Simulation summary

| Formula | Space group | Functional | Formation energy [eV per atom] |
|---|---|---|---|
| ZrNiCu₄ | F-43m, cubic | r2SCAN meta-GGA | -0.16 |